Relaxed structures from a DFT study of the Ga vacancy at the As core of the Lomer edge dislocation in GaAs (F-43m)

They can include metastable forms and reference structures, such as a clean host or a free molecule. Learned potentials proposed many of the starting structures, and made any amorphous part.

The defect in the dipole's cell (As280Ga279, charge -3), relaxed in r2SCAN:
559
Lattice="19.9079 -20.1493 -2.0116 19.9108 20.1493 1.9971 0 0 16.0337" pbc="T T T"
Ga 19.929 -18.005 -0.009
As 22.032 -16.569 -0.009
As 18.054 -16.517 -0.01
Ga 20.43 -12.254 -0.009
Ga 24.425 -12.286 -0.011
Ga 16.53 -12.153 -0.01
Ga 12.607 -12.013 -0.025
As 26.506 -10.888 -0.011
As 18.52 -10.761 -0.007
As 22.446 -10.816 -0.01
As 10.605 -10.687 -0.006
As 14.617 -10.697 -0.01
Ga 8.629 -6.688 -0.005
Ga 12.596 -6.684 -0.006
Ga 16.497 -6.571 -0.006
Ga 20.375 -6.476 -0.008
Ga 24.39 -6.461 -0.012
Ga 28.47 -6.37 -0.01
Ga 32.562 -6.371 -0.013
As 10.611 -5.37 -0.004
As 6.724 -5.231 -0.004
As 14.501 -5.23 -0.005
As 18.356 -5.043 -0.008
As 22.324 -5.029 -0.01
As 26.364 -4.968 -0.016
As 34.679 -4.975 -0.014
As 30.518 -4.85 -0.016
Ga 9.396 -1.243 -0.005
Ga 11.832 -1.242 -0.005
Ga 5.545 -0.827 -0.002
Ga 15.687 -0.824 -0.007
Ga 1.525 -0.745 -0.002
Ga 19.712 -0.738 -0.01
Ga 23.774 -0.67 -0.017
Ga 37.297 -0.693 -0.017
Ga 33.173 -0.589 -0.015
Ga 27.947 -0.513 0.024
Ga 28.794 2.61 1.888
As 30.489 4.277 1.949
As 19.54 -19.409 1.996
Ga 18.274 -15.103 1.994
Ga 22.246 -15.145 1.995
As 20.316 -13.678 1.995
As 24.338 -13.742 1.994
As 16.459 -13.527 1.997
Ga 14.616 -9.351 1.993
Ga 18.525 -9.367 1.997
Ga 22.454 -9.368 1.994
Ga 26.498 -9.395 1.993
Ga 30.519 -9.403 1.992
Ga 10.61 -9.35 1.996
As 8.602 -8.026 2
As 12.618 -8.025 1.998
As 16.569 -7.944 1.997
As 20.467 -7.905 1.996
As 24.463 -7.931 1.992
As 28.507 -7.88 1.991
Ga 10.614 -4.037 1.999
Ga 6.84 -3.87 2
Ga 14.389 -3.868 1.999
Ga 18.171 -3.628 1.996
Ga 22.152 -3.591 1.994
Ga 26.245 -3.512 1.992
Ga 34.801 -3.516 1.991
Ga 30.505 -3.36 1.999
As 8.789 -2.518 2
As 12.438 -2.519 2
As 5.114 -2.22 2.002
As 16.115 -2.22 1.997
As 20.059 -2.152 1.994
As 24.076 -2.115 1.987
As 36.975 -2.121 1.987
As 28.243 -2.027 1.99
As 32.806 -2.027 1.987
Ga 8.177 1.906 2.001
Ga 13.055 1.906 1.998
Ga 4.041 2.095 2.003
Ga 17.191 2.097 1.995
Ga 21.215 2.148 1.99
Ga 25.17 2.208 1.967
Ga 35.891 2.203 1.982
Ga 32.215 2.674 1.954
As 10.612 3.102 2
As 6.233 3.462 2.001
As 14.994 3.464 1.998
As 19.105 3.582 1.995
As 23.085 3.638 1.987
As 26.798 3.939 1.956
As 34.25 3.924 1.984
Ga 8.595 7.716 2
Ga 12.628 7.716 1.999
Ga 16.707 7.864 1.998
Ga 20.703 7.896 1.995
Ga 24.605 7.982 1.978
Ga 28.508 8.134 1.968
As 10.611 9.239 2
As 14.625 9.262 1.999
As 18.685 9.335 1.999
As 22.616 9.384 1.993
As 26.506 9.456 1.992
Ga 24.639 13.575 1.994
Ga 16.747 13.682 1.998
Ga 20.764 13.668 1.997
As 18.814 15.117 1.997
As 22.781 15.105 1.996
Ga 19.93 -18.007 4.001
As 22.032 -16.57 3.999
As 18.056 -16.517 4.001
Ga 20.43 -12.255 4
Ga 24.425 -12.287 3.998
Ga 16.531 -12.153 4.002
Ga 12.616 -12.003 4.003
As 26.506 -10.89 3.997
As 18.521 -10.761 4.001
As 22.446 -10.817 3.998
As 10.607 -10.684 4.004
As 14.623 -10.691 4.002
Ga 8.629 -6.687 4.005
Ga 12.596 -6.685 4.003
Ga 16.495 -6.573 4.002
Ga 20.372 -6.478 4
Ga 24.384 -6.471 3.999
Ga 28.467 -6.382 3.998
Ga 32.57 -6.383 3.998
As 10.612 -5.37 4.004
As 6.724 -5.231 4.005
As 14.501 -5.23 4.003
As 18.354 -5.045 4
As 22.323 -5.031 3.998
As 26.359 -4.981 3.996
As 34.682 -4.979 3.995
As 30.522 -4.867 3.997
Ga 9.396 -1.243 4.004
Ga 11.833 -1.243 4.004
Ga 5.544 -0.828 4.006
Ga 15.688 -0.826 4.001
Ga 1.524 -0.746 4.007
Ga 19.711 -0.744 3.999
Ga 23.759 -0.697 3.994
Ga 37.297 -0.7 3.992
Ga 27.854 -0.624 3.994
Ga 33.19 -0.618 3.991
As 7.745 0.523 4.005
As 13.484 0.523 4.002
As 3.668 0.689 4.007
As 17.562 0.691 4
As 21.601 0.743 3.997
As 25.644 0.818 3.99
As 35.408 0.813 3.991
As 29.27 1.362 3.979
As 31.751 1.353 3.986
Ga 10.613 4.629 4.004
Ga 6.395 4.906 4.005
Ga 14.832 4.907 4.002
Ga 18.892 5.004 3.999
Ga 22.863 5.042 3.992
Ga 26.687 5.276 3.969
Ga 34.351 5.291 3.987
Ga 30.511 5.539 3.966
As 8.576 6.208 4.004
As 12.649 6.208 4.003
As 16.795 6.408 4.002
As 20.819 6.472 4
As 24.675 6.621 3.994
As 28.513 6.827 3.993
As 32.515 6.822 3.991
Ga 14.633 10.754 4.003
Ga 18.68 10.779 4.002
Ga 22.611 10.776 3.997
Ga 26.513 10.797 3.994
As 16.67 12.218 4.002
As 20.668 12.242 4.001
As 24.563 12.208 3.999
As 12.623 12.27 4.002
Ga 22.971 16.518 4
Ga 18.993 16.552 4.001
As 21.083 17.996 3.999
As 19.54 -19.409 6.006
Ga 18.274 -15.102 6.007
Ga 22.246 -15.145 6.004
As 20.317 -13.678 6.005
As 24.338 -13.742 6.003
As 16.459 -13.527 6.008
Ga 14.617 -9.351 6.011
Ga 18.525 -9.367 6.006
Ga 22.452 -9.371 6.003
Ga 26.497 -9.398 6.002
Ga 30.519 -9.406 6.001
Ga 10.61 -9.35 6.012
As 8.602 -8.026 6.009
As 12.618 -8.025 6.007
As 16.569 -7.943 6.007
As 20.467 -7.905 6.004
As 24.461 -7.936 6.003
As 28.507 -7.885 6.001
Ga 10.613 -4.037 6.008
Ga 6.841 -3.87 6.009
Ga 14.388 -3.868 6.007
Ga 18.169 -3.629 6.004
Ga 22.147 -3.597 6.004
Ga 26.234 -3.524 6.002
Ga 34.805 -3.52 6
Ga 30.51 -3.369 6.001
As 8.789 -2.518 6.008
As 12.438 -2.52 6.008
As 5.114 -2.221 6.011
As 16.114 -2.22 6.005
As 20.057 -2.153 6.005
As 24.071 -2.12 6.004
As 36.976 -2.122 5.998
As 28.23 -2.03 6.002
As 32.808 -2.026 6
Ga 8.177 1.906 6.01
Ga 13.056 1.905 6.007
Ga 4.041 2.094 6.011
Ga 17.191 2.095 6.005
Ga 21.212 2.142 6.004
Ga 25.154 2.193 6.004
Ga 35.896 2.199 5.998
Ga 28.788 2.665 6.002
Ga 32.236 2.669 6.001
As 10.613 3.101 6.008
As 6.232 3.462 6.01
As 14.996 3.463 6.007
As 19.106 3.581 6.006
As 23.083 3.633 6.004
As 26.774 3.936 6.002
As 34.261 3.928 6
As 30.513 4.277 6.001
Ga 8.595 7.715 6.009
Ga 12.63 7.714 6.008
Ga 16.709 7.861 6.006
Ga 20.705 7.892 6.005
Ga 24.601 7.987 6.003
Ga 28.507 8.144 6.002
As 10.612 9.237 6.008
As 14.627 9.26 6.006
As 18.687 9.332 6.006
As 22.614 9.387 6.003
As 26.504 9.46 6.003
Ga 24.64 13.575 6.003
Ga 16.751 13.68 6.007
Ga 20.766 13.666 6.005
As 18.815 15.117 6.005
As 22.782 15.104 6.004
Ga 19.929 -18.005 8.01
As 22.032 -16.569 8.008
As 18.054 -16.517 8.011
Ga 20.43 -12.254 8.01
Ga 24.425 -12.287 8.007
Ga 16.53 -12.153 8.014
Ga 12.608 -12.013 8.03
As 26.505 -10.89 8.007
As 18.52 -10.761 8.01
As 22.446 -10.817 8.008
As 10.605 -10.687 8.014
As 14.617 -10.697 8.014
Ga 8.629 -6.688 8.015
Ga 12.595 -6.685 8.012
Ga 16.497 -6.571 8.01
Ga 20.373 -6.478 8.009
Ga 24.384 -6.471 8.006
Ga 28.467 -6.382 8.004
Ga 32.57 -6.383 8.003
As 10.611 -5.37 8.012
As 6.724 -5.231 8.013
As 14.501 -5.23 8.011
As 18.356 -5.043 8.009
As 22.323 -5.031 8.009
As 26.359 -4.98 8.009
As 34.682 -4.979 8.004
As 30.522 -4.867 8.004
Ga 9.396 -1.243 8.013
Ga 11.833 -1.243 8.013
Ga 5.544 -0.828 8.015
Ga 15.688 -0.826 8.01
Ga 1.524 -0.747 8.016
Ga 19.71 -0.744 8.011
Ga 23.759 -0.697 8.013
Ga 37.297 -0.7 8.005
Ga 27.854 -0.623 8.011
Ga 33.19 -0.618 8.008
As 7.745 0.523 8.014
As 13.484 0.523 8.011
As 3.668 0.689 8.016
As 17.562 0.691 8.01
As 21.601 0.743 8.012
As 25.644 0.818 8.018
As 35.408 0.813 8.005
As 29.27 1.362 8.025
As 31.751 1.353 8.015
Ga 10.613 4.629 8.013
Ga 6.395 4.906 8.014
Ga 14.832 4.907 8.011
Ga 18.892 5.004 8.012
Ga 22.863 5.042 8.016
Ga 26.687 5.276 8.034
Ga 34.351 5.291 8.013
Ga 30.511 5.539 8.036
As 8.576 6.208 8.013
As 12.649 6.208 8.012
As 16.795 6.408 8.011
As 20.819 6.472 8.01
As 24.675 6.621 8.011
As 28.513 6.827 8.011
As 32.515 6.822 8.009
Ga 14.635 10.751 8.011
Ga 18.682 10.778 8.01
Ga 22.611 10.776 8.011
Ga 26.513 10.797 8.011
As 16.671 12.216 8.01
As 20.669 12.242 8.009
As 24.563 12.208 8.008
As 12.626 12.264 8.012
Ga 22.972 16.518 8.009
Ga 18.995 16.55 8.01
As 21.083 17.995 8.009
As 19.541 -19.409 10.014
Ga 18.272 -15.101 10.017
Ga 22.245 -15.144 10.013
As 20.316 -13.678 10.013
As 24.338 -13.742 10.012
As 16.457 -13.529 10.016
Ga 10.611 -9.352 10.022
Ga 18.526 -9.366 10.014
Ga 22.454 -9.368 10.013
Ga 26.498 -9.394 10.011
Ga 30.519 -9.403 10.009
Ga 14.619 -9.347 10.015
As 8.602 -8.028 10.018
As 12.618 -8.025 10.016
As 16.571 -7.941 10.014
As 20.468 -7.904 10.013
As 24.463 -7.931 10.013
As 28.508 -7.88 10.011
Ga 10.614 -4.037 10.017
Ga 6.84 -3.87 10.018
Ga 14.389 -3.868 10.016
Ga 18.171 -3.627 10.014
Ga 22.153 -3.591 10.014
Ga 26.246 -3.511 10.012
Ga 34.802 -3.516 10.009
Ga 30.504 -3.36 10.003
As 8.788 -2.518 10.017
As 12.438 -2.519 10.017
As 5.114 -2.221 10.019
As 16.115 -2.22 10.015
As 20.059 -2.151 10.016
As 24.076 -2.114 10.021
As 36.975 -2.121 10.009
As 28.243 -2.026 10.016
As 32.806 -2.027 10.012
Ga 8.177 1.906 10.018
Ga 13.055 1.906 10.016
Ga 4.041 2.095 10.02
Ga 17.191 2.097 10.015
Ga 21.215 2.148 10.019
Ga 25.17 2.209 10.041
Ga 35.891 2.203 10.015
Ga 32.214 2.674 10.048
As 10.612 3.101 10.017
As 6.233 3.462 10.018
As 14.994 3.464 10.016
As 19.105 3.582 10.017
As 23.085 3.638 10.022
As 26.797 3.939 10.047
As 34.25 3.924 10.016
Ga 8.595 7.715 10.018
Ga 12.629 7.715 10.017
Ga 16.707 7.863 10.015
Ga 20.703 7.896 10.015
Ga 24.606 7.982 10.028
Ga 28.509 8.134 10.036
As 10.611 9.237 10.017
As 14.626 9.261 10.016
As 18.685 9.334 10.014
As 22.616 9.384 10.014
As 26.507 9.456 10.013
Ga 24.64 13.575 10.012
Ga 16.75 13.679 10.015
Ga 20.765 13.667 10.013
As 18.815 15.117 10.014
As 22.781 15.105 10.013
Ga 28.794 2.611 10.115
As 30.489 4.277 10.053
Ga 19.916 -18.001 12.017
As 22.025 -16.569 12.016
As 18.034 -16.517 12.017
Ga 20.432 -12.253 12.017
Ga 24.426 -12.286 12.016
Ga 16.533 -12.151 12.019
Ga 12.622 -12.006 12.02
As 26.506 -10.888 12.015
As 18.523 -10.76 12.018
As 22.448 -10.816 12.016
As 10.606 -10.692 12.021
As 14.626 -10.689 12.019
Ga 8.629 -6.688 12.022
Ga 12.596 -6.685 12.02
Ga 16.497 -6.571 12.019
Ga 20.375 -6.476 12.017
Ga 24.391 -6.461 12.017
Ga 28.47 -6.37 12.013
Ga 32.562 -6.371 12.014
As 10.611 -5.37 12.021
As 6.723 -5.231 12.022
As 14.502 -5.23 12.02
As 18.356 -5.044 12.018
As 22.325 -5.029 12.018
As 26.365 -4.968 12.021
As 34.679 -4.975 12.014
As 30.518 -4.85 12.018
Ga 9.396 -1.243 12.021
Ga 11.832 -1.242 12.021
Ga 5.545 -0.827 12.023
Ga 15.687 -0.824 12.019
Ga 1.525 -0.745 12.025
Ga 19.712 -0.738 12.02
Ga 23.774 -0.67 12.025
Ga 37.297 -0.693 12.014
Ga 33.172 -0.589 12.014
Ga 27.946 -0.51 11.982
As 7.744 0.523 12.023
As 13.483 0.524 12.02
As 3.668 0.689 12.024
As 17.56 0.693 12.019
As 21.601 0.746 12.022
As 25.656 0.828 12.036
As 35.406 0.808 12.012
As 31.698 1.332 12.02
Ga 10.611 4.629 12.022
Ga 6.394 4.907 12.023
Ga 14.829 4.908 12.02
Ga 18.888 5.008 12.021
Ga 22.861 5.056 12.031
Ga 34.344 5.295 12.027
As 8.575 6.209 12.022
As 12.646 6.209 12.021
As 16.791 6.41 12.019
As 20.812 6.478 12.017
As 24.692 6.607 12.024
As 28.517 6.797 12.018
As 32.493 6.802 12.025
Ga 14.632 10.754 12.021
Ga 18.679 10.78 12.019
Ga 22.608 10.778 12.017
Ga 26.512 10.795 12.02
As 16.669 12.218 12.02
As 20.667 12.243 12.017
As 24.562 12.207 12.016
As 12.623 12.271 12.023
Ga 22.971 16.518 12.017
Ga 18.993 16.551 12.019
As 21.083 17.996 12.018
Ga 26.691 5.221 12.146
As 29.227 1.517 12.242
Ga 30.51 5.472 12.158
As 19.542 -19.408 14.021
Ga 18.271 -15.101 14.018
Ga 22.245 -15.144 14.02
As 20.316 -13.678 14.021
As 24.338 -13.742 14.019
As 16.456 -13.529 14.022
Ga 10.611 -9.352 14.02
Ga 18.526 -9.366 14.022
Ga 22.455 -9.367 14.02
Ga 26.5 -9.392 14.019
Ga 30.518 -9.4 14.018
Ga 14.619 -9.347 14.023
As 8.602 -8.028 14.025
As 12.618 -8.025 14.024
As 16.571 -7.941 14.024
As 20.468 -7.904 14.021
As 24.464 -7.929 14.019
As 28.508 -7.876 14.018
Ga 10.613 -4.037 14.025
Ga 6.84 -3.87 14.026
Ga 14.389 -3.868 14.024
Ga 18.172 -3.627 14.022
Ga 22.157 -3.587 14.021
Ga 26.27 -3.482 14.019
Ga 34.793 -3.507 14.017
Ga 30.472 -3.328 14.018
As 8.788 -2.518 14.025
As 12.438 -2.519 14.025
As 5.114 -2.221 14.027
As 16.115 -2.22 14.023
As 20.059 -2.152 14.022
As 24.08 -2.113 14.021
As 36.975 -2.122 14.015
As 28.239 -1.969 14.019
As 32.802 -2.017 14.017
Ga 8.175 1.908 14.026
Ga 13.052 1.908 14.024
Ga 4.036 2.096 14.028
Ga 17.19 2.102 14.022
Ga 21.232 2.164 14.021
Ga 35.852 2.214 14.015
Ga 25.278 2.317 14.021
Ga 32.112 2.725 14.017
As 10.609 3.102 14.025
As 6.229 3.462 14.027
As 14.991 3.465 14.024
As 19.104 3.584 14.023
As 23.104 3.646 14.021
As 27.138 3.779 14.018
As 34.193 3.919 14.017
As 30.149 4.037 14.018
Ga 8.595 7.717 14.026
Ga 12.627 7.716 14.025
Ga 16.705 7.864 14.024
Ga 20.7 7.897 14.022
Ga 24.595 7.984 14.02
Ga 28.506 8.125 14.019
As 10.611 9.239 14.026
As 14.624 9.263 14.025
As 18.682 9.335 14.023
As 22.611 9.389 14.02
As 26.504 9.453 14.02
Ga 24.639 13.575 14.02
Ga 16.747 13.682 14.024
Ga 20.764 13.667 14.022
As 18.814 15.117 14.022
As 22.781 15.104 14.021
As 29.228 1.515 15.795
Ga 26.691 5.22 15.891
Ga 30.509 5.472 15.878
As 7.745 0.524 16.03
As 13.483 0.524 16.027
As 3.669 0.689 16.032
As 17.56 0.693 16.024
As 21.601 0.746 16.021
As 25.656 0.827 16.005
As 35.407 0.809 16.017
As 31.698 1.333 16.015
Ga 10.611 4.63 16.029
Ga 6.394 4.907 16.03
Ga 14.829 4.909 16.027
Ga 18.888 5.008 16.024
Ga 22.86 5.056 16.011
Ga 34.344 5.295 16.007
As 8.575 6.209 16.03
As 12.646 6.209 16.029
As 16.791 6.41 16.028
As 20.812 6.478 16.027
As 24.691 6.607 16.016
As 28.517 6.797 16.019
As 32.492 6.801 16.009
Ga 14.631 10.756 16.029
Ga 18.679 10.78 16.027
Ga 22.608 10.778 16.024
Ga 26.512 10.795 16.019
As 16.669 12.218 16.028
As 20.666 12.244 16.027
As 24.562 12.207 16.024
As 12.622 12.273 16.029
Ga 22.971 16.518 16.025
Ga 18.992 16.552 16.027
As 21.083 17.995 16.026
